DFT results

Formula	System	Method	Remark	Result
amorphous SiO2 surface with an OH density of 4.1 nm⁻²	MoO2Cl2 adsorbed on a full inhibitor layer of (diethylamino)trimethylsilane (bound by SiMe3(NEt2) + H* → SiC3H9* + C4H11N; 2.8 per nm²), less one molecule per cell,, 1.45 nm² cell, gas at 10 Pa	transition-state theory on ωB97M-V//r²SCAN+rVV10	not checked against measurements; one patch of a glass that a learned potential made; the slab has a lower form; with estimated vibrations	log₁₀ of the equilibrium fractional surface coverage of the undissociated molecule at 400 °C, reactions excluded -8.7
reaction TiCpCl3* + Si* → TiCpCl2* + SiCl* on Si-terminated C49-TiSi2(021) (axes a < c < b)	-	r²SCAN+rVV10//rev-vdW-DF2	the same calculation in rev-vdW-DF2 missed its lab check; a lower path, on which other bonds change too, may exist; the barrier may be too low, as DFT didn't follow the whole path	activation barrier with respect to the separately adsorbed reactants 0.56 eV